Computed values

formula  symmetry  system  theory  remark  surface energy [J/m2]
LiYS2  R-3m  (10-14) surface  r2SCAN  -  0.52
Cu₅Pd₂(0001)  P6/mmm, #191  -  PBE  -  1.32
SnPtIrP(001)  I4mm, #107  -  r2SCAN  -  0.22
rocksaline MoMgN₂(101̄3)  -  -  r2SCAN  may be polar  2.88
rock-salt ThN  Fm-3m  (311) surface  r²SCAN+rVV10  -  1.82
La₃C₂N₂(111)  C2/m, #12  -  r²SCAN+rVV10  -  0.96
defect chalcopyrite Al₂HgSe₄(114)  -  -  r²SCAN+rVV10  -  0.67
InNi₂Th₂(201)  P4/mbm, #127  spin-restricted  r²SCAN+rVV10  -  1.46